DFT results

triclinic thallium lead iron bromide (Tl2PbFeBr6) in P-1, no. 2 / r2SCAN+U+rVV10 / energy above hull: 58 meV/atom / density: 5.95 g/cm³ / formation energy with spin-orbit coupling: -0.846 eV/atom
hexagonal barium iron oxide (BaFe12O19) in P6_3/mmc, no. 194 / r2SCAN+U / mean electron effective mass: 3.90 electron masses